First-principles data

1. trigonal GaCo2Ge2 (P-3m1, no. 164), (0001)-oriented surface, slab thickness = 4.7 Å: rMS-RPBEl (remark: doubtful: it includes the strain energy of another functional's geometry) surface energy 1.05 J/m²
2. triclinic TaBiO4 (P-1, no. 2), Mo substitutional on Bi (site 2 of 2), on 1 of 4 sublattice sites: PBEsol total magnetization of the cell 3 Bohr magnetons
3. monoclinic RuTiPb2O6 (Pm, no. 6): LDA (remark: doubtful: it includes the strain energy of another functional's geometry) E_form -1.86 eV/atom
4. hexagonal InTi4SiC2 (P-6m2, no. 187), Ge substitutional on C, on 1 of 8 sublattice sites: HSE06 (remark: doubtful: it includes the strain energy of another functional's geometry) energy of substitution 4.08 eV
5. hexagonal Hf4SeS (P-6m2, no. 187), Mo substitutional on Hf (3-fold site), on 1 of 16 sublattice sites: r²SCAN+SOC energy of substitution 2.28 eV
6. tetragonal ZnPt2MgBa (I-4m2, no. 119): HSE03 D(E) averaged from about 0.4 eV below to about 0.4 eV above E_F 0.302 states/eV per atom
7. cobaltite (CoAsS): PBEsol E_form -0.57 eV/atom
8. rhombohedral NbRbCl6 (R-3, no. 148), (11-20)-oriented surface, slab thickness = 14.1 Å: LDA calculated energy gap 2.11 eV
9. tetragonal CuZrSi2 (P4/nmm, no. 129), Au substitutional on Cu, on 1 of 8 sublattice sites: optB88-vdW (remark: doubtful: it includes the strain energy of another functional's geometry) energy of substitution 0.31 eV
10. orthorhombic SnZrTe4 (Cmc2_1, no. 36): rev-vdW-DF2 E_form -0.54 eV/atom
11. tetragonal CrMoNb6 (I4/mmm, no. 139), Sb substitutional on Cr, on 1 of 4 sublattice sites: vdW-DF2 D(E) averaged from about 0.4 eV below to about 0.4 eV above E_F 1.062 states/eV per atom
12. tetragonal Pd4ScAs2 (P4_2/mnm, no. 136): r²SCAN+SOC D(E) averaged from about 0.4 eV below to about 0.4 eV above E_F 0.555 states/eV per atom
13. Ti5MoN6 (I4/mmm): LDA D(E) averaged from about 0.4 eV below to about 0.4 eV above E_F 0.788 states/eV per atom
14. monoclinic InAu4 (C2/m, no. 12), neutral Au-on-In antisite, supercell of 30 atoms: PBEsol D(E) averaged from about 0.4 eV below to about 0.4 eV above E_F 0.319 states/eV per atom
15. YRu4P2 (P42/mnm), (001) surface, 9.4 Å film: HSE12s D(E) averaged from about 0.2 eV below to about 0.2 eV above E_F 0.713 states/eV per atom
16. cubic GaNiRhMn (F-43m, no. 216): r2SCAN E_form -0.54 eV/atom
17. monoclinic CoTaTe2 (P2_1/c, no. 14): PET-OMat-S (machine-learned potential) (remark: doubtful: it includes the strain energy of another functional's geometry) E_form -0.32 eV/atom
18. monoclinic NiIrCa (C2/m, no. 12), neutral Ir vacancy, relative to the pure elements, supercell of 36 atoms: PBEsol E_f 1.89 eV
19. monoclinic BiSBr (P2_1/m, no. 11), free-standing 2D crystal, layer count 3: HISS CBM depth below vacuum 4.84 eV
20. Ti2RuAu (P4/mmm), (110) surface, 6.4 Å film: PBEsol work function 4.39 eV
21. BaPdGe (P213), (001) surface, 10.1 Å film: WC (remark: doubtful: it includes the strain energy of another functional's geometry) surface energy 1.04 J/m²
22. monoclinic Bi2Sn2Au3 (C2/m, no. 12), As substitutional on Bi, As doping level: 25%: LDA D(E) averaged from about 0.4 eV below to about 0.4 eV above E_F 0.424 states/eV per atom
23. monoclinic Nb2Te3 (C2/m, no. 12): SCAN+rVV10 D(E) averaged from about 0.4 eV below to about 0.4 eV above E_F 0.533 states/eV per atom
24. GdTe3, sheet: PBEsol (remark: doubtful) work function 4.81 eV